According to hybrid DFT (HSE06), an interstitial Ti atom in ZB GaAs (in its lowest form at each charge) has a transition level above valence band (+2/+1) of 0.59 eV, a pressure coefficient of the transition level's height above the valence band (+2/+1) of -21 meV/GPa and a pressure coefficient of the transition level's depth below the conduction band (+2/+1) of 138 meV/GPa. At the G0W0 from r2SCAN + r2SCAN+rVV10 relaxation energies level, interstitial Ni in AlSb (F-43m) (remark: a lower state may be missing; spin-orbit coupling matters here, and is left out; less sure for a partly filled d or f shell; a charge may not be stable; not converged with the cell's size; not checked against measurements) shows a transition level above valence band (0/-2) of 1.70 eV. According to hybrid DFT (HSE06), an In monovacancy in InGaZnO4 (No. 10) (with its cations ordered, in its lowest form at each charge) (remark: not checked against measurements) has a transition level above valence band (-2/-3) of 1.50 eV. According to hybrid DFT (HSE06), F on C's site next to a vacancy of Si in 4H-SiC (P63mc) (on the hexagonal site of Si and the quasi-cubic site of C, net spin 2 μB at charge +1 and 1 μB at charge 0, in a metastable form at charge 0) has a transition level above valence band (+1/0) of 1.75 eV and a transition level below conduction band (+1/0) of 1.39 eV. At the rev-vdW-DF2 level, Re substitution at Mo paired with a neighbouring H adatom, free-standing 2D 2H-MoTe2 (remark: the same atoms are lower as another defect; such values missed their lab check) shows a transition level above valence band (+2/+1) of -0.01 eV, a transition level below conduction band (+2/+1) of 1.11 eV, a transition level relative to the vacuum level (+2/+1) of -5.09 eV, a transition level above valence band (+1/0) of 0.63 eV, a transition level below conduction band (+1/0) of 0.48 eV and a transition level relative to the vacuum level (+1/0) of -4.45 eV. According to dielectric-dependent range-separated hybrid r2SCAN, Zn_Mo in free-standing monolayer 2H-MoSe2 (remark: the defect holds the carrier little better than the perfect sheet does; such values missed their lab check) has a transition level above valence band (-1/-2) of 2.31 eV, a transition level below conduction band (-1/-2) of 0.12 eV and a transition level relative to the vacuum level (-1/-2) of -3.67 eV. At the DFT (r2SCAN) level, interstitial O in amorphous Ga2O3 (at a site where it rests at charge 0 as a peroxide ion, with O bonded to Ga at 2.07 Å, Ga at 2.08 Å, and O bonded to Ga at 1.92 Å, Ga at 1.96 Å) (remark: a learned potential made the glass; not checked against measurements, and a related check on crystals missed; one site in one model) shows a transition level above valence band (0/-2) of 1.10 eV. At the r2SCAN with HSE06 band edges level, N substituting for O in tetragonal HfO2 (remark: a charge may not be stable; the host's gap may be too narrow; this method missed its lab check) shows a transition level above valence band (+4/+3) of 1.79 eV, a transition level below conduction band (+4/+3) of 4.58 eV, a transition level above valence band (+3/+2) of 1.93 eV, a transition level below conduction band (+3/+2) of 4.44 eV, a transition level above valence band (+2/+1) of 2.01 eV and a transition level below conduction band (+2/+1) of 4.36 eV. At the rev-vdW-DF2 level, Ni adsorbed on free-standing monolayer 1T-PtSe2 (remark: such values missed their lab check) shows a transition level above valence band (0/-1) of 1.49 eV, a transition level below conduction band (0/-1) of -0.18 eV and a transition level relative to the vacuum level (0/-1) of -4.38 eV. At the hybrid DFT (HSE06) level, Na substituting for Y in C-type Y2O3 (on the 8a site with 6 O neighbours at a mean 2.28 Å) (remark: a charge may not be stable; the host's gap may be too narrow) shows a transition level above valence band (+4/+2) of 0.06 eV and a transition level below conduction band (+4/+2) of 5.59 eV. At the r2SCAN+rVV10 with HSE06 band edges + a hydrogenic model with r2SCAN's band mass level, Y substituting for Sn in romarchite (SnO) (remark: an unsure finite-size correction; this method missed its lab check) shows a transition level above valence band (+1/0) of 0.26 eV and a transition level below conduction band (+1/0) of 0.01 eV. According to r2SCAN+rVV10 + spin-orbit coupling, P_Se in free-standing monolayer 1T-HfSe2 (remark: such values missed their lab check) has a transition level above valence band (+1/-1) of -0.26 eV, a transition level below conduction band (+1/-1) of 1.04 eV and a transition level relative to the vacuum level (+1/-1) of -5.97 eV.